Calculated properties

r2SCAN meta-GGA gives MgAg3Zn2 in Cmmm an ε2^inter(0.5 eV) of 99, an ε2^inter(0.75 eV) of 48, an ε2^inter(1 eV) of 14, an ε2^inter(1.25 eV) of 6.2, an ε2^inter(1.5 eV) of 4.1 and an ε2^inter(2 eV) of 7.5. r2SCAN meta-GGA gives ZrIrIn in P-62m a bulk modulus of elasticity of 157 GPa. r²SCAN+rVV10 predicts that AgSb3Te4 in I4/mmm has a bulk modulus B0 of 57 GPa. r2SCAN meta-GGA predicts that Ta2Si2O8(SO4) in Cc has a m*_DOS (electrons) of 7.9 mₑ, an effective density of states at the conduction band edge at 300 K of 5.6e+20 per cm³, an energy separation between the two lowest conduction bands of 0.02 eV, a mh* of 4.4 mₑ, a m*_DOS,h of 6.1 mₑ and a Nv at 300 K of 3.8e+20 per cm³. r²SCAN+U predicts that CaAgCrF6 in P-31c has a G of 14.8 GPa, a Young's modulus of 40.3 GPa, a Poisson coefficient of 0.36, a calculated density of 3.99 g/cm³, a bulk modulus of elasticity of 37.1 GPa and a universal anisotropy index A^U of 1.5. r2SCAN meta-GGA predicts that Y2Rh6B in Fm-3m (remark: metallic, and in good metals electrons carry most of the heat) has a ratio of bulk modulus to shear modulus of 2.21, a longitudinal elastic wave velocity (vl) of 5.55 km/s, a transverse wave speed cT of 2.95 km/s, an average sound velocity of 3.30 km/s, a Debye temp. of 397 K and a κph,min of 1.0 W m⁻¹ K⁻¹. r2SCAN meta-GGA gives Zr2P in Cmmm a shortest Zr–P bond length of 2.59 angstrom. r²SCAN+rVV10 gives CsCrSnSe4 in Pm an energy above the convex hull of 0.0 meV per atom, a cohesion energy of 3.57 eV/atom, a calculated density of 4.84 g/cm³ and a formation enthalpy with spin-orbit coupling of -0.884 eV/atom.